Simulation summary

At the r²SCAN level, solute Ta atoms in Ni$_{2}$Si (dinickel silicide) (space group Pnma) (rich limits from the elemental reference phases or the onset of spontaneous vacancy formation, neglecting secondary compound phases) (remark: not checked against measurements; the whole cell distorts, so it may depend on the cell's size; this route is in doubt) shows an equilibrium interstitial diffusion activation energy Q in the Ni-rich limit, measured from its lowest-energy site of 5.57 eV and an equilibrium interstitial diffusion activation energy Q in the Si-rich limit, measured from its lowest-energy site of 5.27 eV.
According to RPBE on r2SCAN geometries, dissolved Zn in IrO2 (space group P42/mnm) (rich limits set by the pure elements or spontaneous vacancies, ignoring other compounds) (remark: not checked against measurements; this route is in doubt) has an equilibrium interstitial diffusion activation energy Q in the Ir-rich limit, measured from its lowest-energy site of 3.58 eV and an equilibrium interstitial diffusion activation energy Q in the O-rich limit, measured from its lowest-energy site of 5.40 eV.